Compound & Symmetry & Case & Theory & Remark & Result & experiment \\
\hline
tetragonal Ga$_{2}$SiS(110) surface & I$\bar{4}$2d & 5.9 Å slab & DFT-PBEsol & doubtful: the gap is so narrow that the bands may be crossed or inverted & theoretical energy gap 0.09 eV & - \\
trigonal Zr$_{3}$Ir$_{2}$RhAl$_{3}$ & P31m & neutral point defect Al$_{Zr}$, 27-atom host supercell, chemical potentials taken from the elemental phases & DFT-HSE06 & doubtful: it includes the strain energy of another functional's geometry & defect formation enthalpy ΔH$_{f}$ 1.05 eV & - \\
trigonal Bi$_{2}$S$_{3}$ & P31c & - & MACE-MPA-0 (machine-learned potential) & - & formation enthalpy -0.28 eV per atom & Bi2S3 (bismuthinite, Pnma): formation enthalpy = -143.1 kJ/mol \\
triclinic ordered AgTlS$_{1.5}$Te$_{0.25}$Se$_{0.25}$ & P1 & - & DFT-r2SCAN & - & formation enthalpy -0.21 eV per atom & - \\
tetragonal Ir$_{2}$Rh$_{9}$Co & P4/mmm & neutral point defect v$_{Ir}$, 48-atom host supercell, chemical potentials taken from the elemental phases & DFT-r2SCAN & not the ground state & defect formation enthalpy ΔH$_{f}$ 1.62 eV & - \\
monoclinic PtTa$_{2}$S$_{4}$Se$_{2}$ & C2/m & free-standing 2D crystal, 1 ML & HSE06+D3(BJ) & - & average DOS within approximately ±0.2 eV of the Fermi level 0.115 states/eV per atom & - \\
Ca2Al2O5 & Ima2 & Y substituting for Ca, 1 in 8 & DFT-HSE06 & - & theoretical largest gap near E$_{F}$ 3.403 eV; theoretical ε(lowest unoccupied) − ε(highest occupied) 1.330 eV; net μ$_{spin}$ per cell 1 μB & - \\
InGeI3 & Cmcm & Tl substituting for In, 1 in 6 & DFT (LDA) & - & theoretical largest gap near E$_{F}$ 1.545 eV; theoretical ε(lowest unoccupied) − ε(highest occupied) 1.545 eV & - \\
trigonal La$_{3}$BiSe$_{2}$(10$\bar{1}$0) surface & P$\bar{3}$m1 & 15.2 Å slab & rev-vdW-DF2 & - & theoretical energy gap 0.00 eV & - \\
trigonal Hf$_{2}$Zr$_{2}$CN$_{3}$ & P3m1 & point defect Bi$_{Zr}$ (next to 6 N), 1 in every 8 substituted & DFT-PBEsol & - & average DOS within approximately ±0.4 eV of the Fermi level 0.263 states/eV per atom & - \\
ZrOsAs & P31m & Sb substituting for As (next to 6 Os and 3 Zr), 1 in 9 & DFT-HSE06 & - & substitution energy E$_{sub}$ 0.93 eV & - \\
hexagonal Sc$_{3}$PdGa$_{5}$ & P$\bar{6}$2m & - & DFT-HSE06 & - & c$_{33}$ 187.7 GPa; c$_{44}$ 89.48 GPa; Poisson's ratio (Voigt–Reuss–Hill average) 0.213 & - \\
chalcopyrite CuGaS2 & I-42d & Te substituting for Cu, 1 in 8 & DFT-r2SCAN & - & net μ$_{spin}$ per cell 1 μB; maximum site-projected spin moment 0.222 μB & - \\
cubic MoAl$_{12}$ & Im$\bar{3}$ & neutral point defect Al$_{Mo}$, 52-atom supercell, Mo-rich conditions & r²SCAN+SOC & doubtful: it includes the strain energy of another functional's geometry & defect formation enthalpy ΔH$_{f}$ 2.41 eV & - \\
USbAsO6 & Cm & sheet, 1 layer & HISS & doubtful & VBM depth below vacuum 7.36 eV & - \\
monoclinic Zr$_{4}$Ta$_{2}$C$_{5}$ & C2/m & - & DFT-HSE06 & - & average DOS within approximately ±0.4 eV of the Fermi level 0.232 states/eV per atom & - \\
tetragonal CaMg$_{4}$Au$_{2}$(001) surface & P4$_{2}$/mnm & 8.9 Å slab & DFT-PBEsol & - & surface energy per unit area 0.92 J m⁻² & - \\
SrCo2Ga2 & I4/mmm & - & DFT-HSE06 & - & theoretical energy gap 0.00 eV & - \\
V2MoMn & Fm-3m & (110) surface, 4.2 Å film & DFT-r2SCAN & - & WF 4.45 eV & - \\
tetragonal Mg$_{2}$Rh$_{9}$Zn & P4/mmm & - & DFT-PBEsol & - & average DOS within approximately ±0.4 eV of the Fermi level 1.132 states/eV per atom & - \\
zircon-type ScVO$_{4}$(110) surface & - & 9.6 Å slab & HISS & - & EA 4.66 eV & - \\
orthorhombic ScAu$_{2}$Si(001) surface & Cmcm & 3.5 Å slab & DFT-PBEsol & - & surface energy per unit area 1.80 J m⁻² & - \\
tetragonal CoGa$_{4}$Al & I4/mcm & neutral point defect v$_{Co}$, simulation box of 24 atoms & SOGGA11 & - & average DOS within approximately ±0.4 eV of the Fermi level 0.362 states/eV per atom & - \\
MnFe7 & I4/mmm & - & DFT-r2SCAN & doubtful & c$_{44}$ 112.0 GPa; Poisson's ratio (Voigt–Reuss–Hill average) 0.299; longitudinal sound velocity v$_{l}$ (polycrystalline) 5.795 km/s; polycrystalline transverse sound velocity 3.102 km/s; Debye temperature derived from elastic moduli 448.4 K & - \\
monoclinic BaCuCrTe$_{3}$(010) surface & P2$_{1}$/m & 10.5 Å slab & r²SCAN+rVV10 & - & WF 4.10 eV & - \\
ZnGeO3 & Pnma & Fe substituting for Zn, 1 in 8 & HISS & doubtful & theoretical largest gap near E$_{F}$ 2.927 eV & - \\
ScAgAs$_{2}$ & - & thin (101)-oriented layer, thickness t ≈ 11 Å (ordered-cell indices), Pd substitution at the outermost Ag sites & DFT-PBEsol & - & average nearest-neighbour interatomic distance 2.616 angstrom; thickness d from the bottommost to the topmost atom 9.689 angstrom; nearest-neighbor distance between a substituted site and the rest of the film 2.416 angstrom & - \\
Cu2CdGeTe4 & I-42m & Zn substituting for Cu, 1 in 8 & DFT-HSE06 & doubtful: it includes the strain energy of another functional's geometry & substitution energy E$_{sub}$ 0.20 eV & - \\
tetragonal Mg$_{2}$WPd$_{9}$ & P4/mmm & point defect Hg$_{Mg}$, 1 in every 8 substituted & DFT-r2SCAN & - & average DOS within approximately ±0.4 eV of the Fermi level 0.610 states/eV per atom & - \\
NbW3Se6Te2 & P3m1 & neutral W-on-Te antisite (site 2 of 2), 36-atom cell & DFT-r2SCAN & - & average DOS within approximately ±0.4 eV of the Fermi level 0.300 states/eV per atom & - \\
monoclinic MgSc$_{2}$CSb & P2/m & point defect Cl$_{C}$, 1 in every 6 substituted & DFT-r2SCAN & - & substitution energy E$_{sub}$ 1.52 eV & - \\
trigonal SnZrNb$_{2}$S$_{8}$ & P3m1 & point defect Pb$_{Sn}$, 1 in every 4 substituted & DFT (LDA) & - & average DOS within approximately ±0.4 eV of the Fermi level 0.367 states/eV per atom & - \\